Simulation summary

## Pd2Ir2GeSi (space group P3m1, No. 156), biaxial ε∥ = +1.5%, (10-10) plane
WC results
density of states within about 0.2 eV of the Fermi level: 0.561 states/eV per atom

## MnSc2S4Cl2 (space group I4/mmm, No. 139), strained +1.5% in shear between [110] and [001]
r²SCAN+rVV10 results
density of states within about 0.2 eV of the Fermi level: 0.571 states/eV per atom
largest spin moment on one atom: 3.655 μB

## alpha-W
GGA-PBE results
density of states within about 0.2 eV of the Fermi level: 0.449 states/eV per atom
mean Fermi velocity: 7.864 10⁵ m/s

## PFeO3 (space group P4mm, No. 99), 5 GPa
GGA-PBEsol results
density of states within about 0.2 eV of the Fermi level: 0.527 states/eV per atom
spin polarisation near the Fermi level: -18.94 %
largest spin moment on one atom: 3.654 μB

## GaInN2 (space group P4/mmm, No. 123)
r²SCAN+rVV10 results
remark: doubtful
density of states within about 0.2 eV of the Fermi level: 0.060 states/eV per atom

## SnSTe, two-dimensional crystal
GGA-PBEsol results
density of states within about 0.2 eV of the Fermi level: 0.598 states/eV per atom

## GaZn2CuSe4 (space group R3m, No. 160), (0001) plane strained biaxially by +2%, remaining dimensions unchanged
GGA-PBEsol results
density of states within about 0.2 eV of the Fermi level: 0.232 states/eV per atom
energy relative to the unstrained cell: 7.982 meV/atom
mean in-plane stress, positive in tension: 2.780 GPa

## W3Ta2CN4 (space group I4/mmm, No. 139), with the lattice vectors of Ta2Nb3CN4
r²SCAN results
density of states within about 0.2 eV of the Fermi level: 0.561 states/eV per atom

## MgSiN2 (space group P-6m2, No. 187), with the lattice vectors of MgGeN2
LDA results
remark: doubtful
density of states within about 0.2 eV of the Fermi level: 0.048 states/eV per atom

## Fe2MoB4 (space group Immm, No. 71), biaxial ε∥ = +2.25%, (100) plane
LDA results
density of states within about 0.2 eV of the Fermi level: 0.536 states/eV per atom
spin polarisation near the Fermi level: -54.73 %
largest spin moment on one atom: 0.721 μB

## FePd (space group Pm-3m, No. 221)
MS2 results
remark: not the ground state
density of states within about 0.2 eV of the Fermi level: 0.947 states/eV per atom
mean Fermi velocity: 3.634 10⁵ m/s
spin polarisation near the Fermi level: -73.44 %
largest spin moment on one atom: 3.129 μB
measured: FePd (CuAuI type, P4/mmm): ordered moment 2.85 μB (for Fe)

## Hf5CN4 (space group R-3m, No. 166)
r²SCAN results
density of states within about 0.2 eV of the Fermi level: 0.280 states/eV per atom

## BiAs (space group F-43m)
r²SCAN+D3(BJ) results
density of states within about 0.2 eV of the Fermi level: 0.429 states/eV per atom

## PbRh4As (space group R-3m, No. 166)
r²SCAN+rVV10 results
density of states within about 0.2 eV of the Fermi level: 0.558 states/eV per atom

## ZrPt3Si4 (space group Pm)
WC results
density of states within about 0.2 eV of the Fermi level: 0.509 states/eV per atom

## Al2AsN (space group P4/mmm, No. 123), under uniaxial strain of -4.5% in the [100] direction
r²SCAN results
density of states within about 0.2 eV of the Fermi level: 0.115 states/eV per atom
energy relative to the unstrained cell: 22.84 meV/atom
uniaxial stress, positive in tension: -12.76 GPa

## α-AuO2F6, 4.5 GPa
r²SCAN+rVV10 results
remark: doubtful: the average over energy may be far from the value at the Fermi level itself, and can even change the other way
density of states within about 0.2 eV of the Fermi level: 0.699 states/eV per atom

## PtTiSe4 (space group P-3m1, No. 164), biaxial ε∥ = +2%, (0001) plane
LDA results
density of states within about 0.2 eV of the Fermi level: 0.336 states/eV per atom

## AlGaNSb (space group Pmm2, No. 25)
GGA-PBE results
density of states within about 0.2 eV of the Fermi level: 0.309 states/eV per atom
mean Fermi velocity: 7.333 10⁵ m/s

## WTi2HfN4 (space group P3m1, No. 156), 4.5 GPa
GGA-PBEsol results
density of states within about 0.2 eV of the Fermi level: 0.504 states/eV per atom

## PbSnBa2O6 (space group P4/mmm, No. 123)
GGA-PBE results
remark: doubtful
density of states within about 0.2 eV of the Fermi level: 0.077 states/eV per atom

## NiCo2Fe2 (space group I4mm, No. 107)
vdW-DF-cx results
density of states within about 0.2 eV of the Fermi level: 1.266 states/eV per atom
spin polarisation near the Fermi level: -73.18 %
largest spin moment on one atom: 2.583 μB

## Sn2Cu3Ni3 (space group Amm2, No. 38), biaxial ε∥ = -2.4%, (100) plane
RPBE results
density of states within about 0.2 eV of the Fermi level: 0.548 states/eV per atom

## ZrZn4P2Sb2 (space group P4/mmm, No. 123)
LDA results
density of states within about 0.2 eV of the Fermi level: 0.211 states/eV per atom

## Co6WTa (space group P-6m2, No. 187), under uniaxial strain of -1% in the [0001] direction
LDA results
density of states within about 0.2 eV of the Fermi level: 0.937 states/eV per atom

## VNI (space group Cmmm), at 6 GPa
LAK results
density of states within about 0.2 eV of the Fermi level: 0.335 states/eV per atom
spin polarisation near the Fermi level: 55.17 %
largest spin moment on one atom: 1.355 μB

## W4Mo3 (space group C2/m), -0.75% uniaxial strain along [001]
GGA-PBEsol results
density of states within about 0.2 eV of the Fermi level: 0.534 states/eV per atom
energy relative to the unstrained cell: 0.902 meV/atom
uniaxial stress, positive in tension: -2.485 GPa

## RhZr2 (space group I4/mcm, No. 140), biaxial ε∥ = -2.25%, (001) plane
GGA-PBEsol results
density of states within about 0.2 eV of the Fermi level: 1.256 states/eV per atom
energy relative to the unstrained cell: 14.82 meV/atom
mean in-plane stress, positive in tension: -5.844 GPa

## Nb2Ta2HfN5 (space group I4/mmm, No. 139)
GGA-PBE results
density of states within about 0.2 eV of the Fermi level: 0.360 states/eV per atom

## Ru2AsSi (space group Fm-3m)
GGA-PBE results
remark: doubtful
density of states within about 0.2 eV of the Fermi level: 0.592 states/eV per atom
mean Fermi velocity: 4.848 10⁵ m/s

## PdO2 (space group P42/mnm)
LDA results
density of states within about 0.2 eV of the Fermi level: 0.832 states/eV per atom

## Fe2Co3Au3 (space group Pmmm)
GGA-PBE results
density of states within about 0.2 eV of the Fermi level: 0.842 states/eV per atom
spin polarisation near the Fermi level: -65.34 %
largest spin moment on one atom: 2.977 μB